{"formula": "rhombohedral Sc2Te3", "sg": "R-3c, rhombohedral", "xc": "HISS+SOC", "calculated energy gap [eV]": 1.1}